Calculated properties

We ran r2SCAN ΔSCF on r2SCAN+rVV10 geometries on a surface Hf atom (bonded to 6 O, and to O of the adsorbate; 1.6 Å below the adsorbate-free surface's top heavy atom) beside the adsorbed product of the step Ru(dmbd)(CO)3 → Ru(dmbd)(CO)2* + CO (dmbd = 2,3-dimethylbutadiene) on hydroxylated m-HfO2(-111) with terminal and bridging OH coverages of 2.3 and 2.3 nm⁻² (coverage = 0.76/nm2) (remark: its lab check passed, but had no case like this; the product may have lower forms; less sure for a transition metal in a compound) and found that its XPS chemical shift of Hf 4f7/2 from the substrate component is 0.30 eV, its initial-state term of ΔEB(Hf 4f7/2) relative to the substrate line is 0.26 eV and its final-state (screening) contribution to the Hf 4f7/2 binding energy shift from the substrate line is 0.04 eV.